{"formula": "β-Si₃N₄", "case": "N_Si, charge -2, spin 1/2, about C1 symmetry, nucleus: N with 2 Si at 1.61 to 1.62 Å, 2.58 Å from the atom with the most spin", "xc": "DFT-HSE06", "Np↑ − Np↓ in the atom's PAW sphere [electrons]": 0.017}
{"formula": "α-Al₂O₃", "sg": "R3̄c", "case": "Zr_Al, charge -1, spin 1, about C3 symmetry, nucleus: O with 4 Al at 1.84 to 2.00 Å, 3.2 Å from the atom with the most spin, mean of 3 alike", "xc": "DFT-HSE06", "Np↑ − Np↓ in the atom's PAW sphere [electrons]": 0.004}
{"formula": "monoclinic HfO2", "sg": "P21/c", "case": "Co on Hf's site, charge 0, spin 5/2, about C1 symmetry, nucleus: O with 3 Hf at 2.13 to 2.25 Å and 1 Co at 2.14 Å, 2.14 Å from the atom with the most spin", "xc": "DFT-HSE06", "remark": "a lower, rearranged state exists", "Np↑ − Np↓ in the atom's PAW sphere [electrons]": 0.065}
{"formula": "low quartz (SiO₂)", "case": "(Vac_O–Ge_Si) defect complex, charge -1, spin 1/2, about C1 symmetry, nucleus: O with 2 Si at 1.60 to 1.66 Å, 3.45 Å from the atom with the most spin", "xc": "DFT-HSE06", "remark": "a lower, rearranged state exists", "Np↑ − Np↓ in the atom's PAW sphere [electrons]": 0.006}
{"formula": "wurtzite AlN", "sg": "P6₃mc", "case": "P_Al, charge +1, spin 1/2, about Cs symmetry, nucleus: N with 1 P at 1.75 Å and 3 Al at 1.93 to 1.98 Å, 1.75 Å from the atom with the most spin, mean of 2 alike", "xc": "DFT-HSE06", "remark": "this charge is never the stable one", "Np↑ − Np↓ in the atom's PAW sphere [electrons]": 0.054}